First-principles data

At the GFN1-xTB (tight binding) level, rock-salt PbSe (biaxial ε_∥ = +1%, (110) plane) shows an energy relative to the unstrained cell of 2.789 meV/atom and a mean in-plane stress, positive in tension of 1.673 GPa.
According to HSE06, orthorhombic BaAsF (Cmcm, No. 63) (biaxial ε_∥ = -2%, (001) plane) has an energy relative to the unstrained cell of 6.254 meV/atom and a mean in-plane stress, positive in tension of -2.214 GPa.
At the r²SCAN level, tetragonal Cs2RbTlCl4 (cesium rubidium thallium chloride) (I4/mmm, No. 139) (+2% uniaxial deformation along [001], cell otherwise fixed) shows an energy relative to the unstrained cell of 1.656 meV/atom and a uniaxial stress, positive in tension of 0.646 GPa.
At the HISS+SOC level, cubic AgSnSb (silver tin antimonide) (F-43m, No. 216) (+0.75% uniaxial strain parallel to [001]) shows an energy relative to the unstrained cell of 0.234 meV/atom and a uniaxial stress, positive in tension of 0.378 GPa.
According to PET-OMat-S (machine-learned potential), Sn3SiGe4 (Cm) (-3% uniaxial strain along [001]) has an energy relative to the unstrained cell of 5.509 meV/atom and a uniaxial stress, positive in tension of -2.038 GPa.
At the PET-MAD-S 1.6 (machine-learned potential) level, orthorhombic LaInO3 (-2.25% uniaxial strain parallel to [100]) shows an energy relative to the unstrained cell of 3.398 meV/atom and a uniaxial stress, positive in tension of -3.376 GPa.
At the TM level, tetragonal InGaAl2P4 (indium gallium aluminum phosphide) (P-42m, No. 111) (+2.4% uniaxial deformation along [001], cell otherwise fixed) shows an energy relative to the unstrained cell of 4.233 meV/atom and a uniaxial stress, positive in tension of 2.805 GPa.
At the AM05 level, tetragonal K2CaCdSb2 (potassium calcium cadmium antimonide) (P-4m2, No. 115) (-1.2% uniaxial strain parallel to [100]) shows an energy relative to the unstrained cell of 0.678 meV/atom and a uniaxial stress, positive in tension of -0.502 GPa.
At the PET-OMat-S (machine-learned potential) level, MgSiO3 post-perovskite (Cmcm, No. 63) (+2% uniaxial deformation along [010], cell otherwise fixed) shows an energy relative to the unstrained cell of 4.055 meV/atom and a uniaxial stress, positive in tension of 7.570 GPa.
According to r2SCAN+D3(BJ), monoclinic W3SiGe5 (C2, No. 5) (under +1.8% shear between [001] and [010]) has an energy relative to the unstrained cell of 1.683 meV/atom and a shear stress of 2.061 GPa.
At the r2SCAN+D3(BJ) level, trigonal CsTiO6I (P312, No. 149) (biaxial ε_∥ = -1%, (0001) plane) shows an energy relative to the unstrained cell of 2.353 meV/atom and a mean in-plane stress, positive in tension of -2.199 GPa.
At the optB88-vdW level, hexagonal NaGeSb (P6_3mc, No. 186) (biaxial ε_∥ = +1%, (0001) plane) shows an energy relative to the unstrained cell of 0.894 meV/atom and a mean in-plane stress, positive in tension of 0.601 GPa.
At the LDA level, InAl2B2As5 (R3m) (+3.38% shear strain between [11-20] and [0001]) shows an energy relative to the unstrained cell of 2.737 meV/atom and a shear stress of 1.311 GPa.
According to SevenNet-l3i5 (machine-learned potential), tetragonal Rb2KTeH (P4/mmm, No. 123) (+3% uniaxial deformation along [100], cell otherwise fixed) has an energy relative to the unstrained cell of 3.156 meV/atom and a uniaxial stress, positive in tension of 0.909 GPa.
At the PET-OMat-S (machine-learned potential) level, Cu2SnSiO6 (Pmm2) (+0.75% shear strain between [100] and [010]) (remark: not the ground state) shows an energy relative to the unstrained cell of 0.058 meV/atom and a shear stress of 0.162 GPa.
At the PET-OMAD-S+D3(BJ) (machine-learned potential) level, hexagonal Al3PAs2 (P6_3mc, No. 186) (-3% uniaxial strain parallel to [1-100]) shows an energy relative to the unstrained cell of 6.094 meV/atom and a uniaxial stress, positive in tension of -3.032 GPa.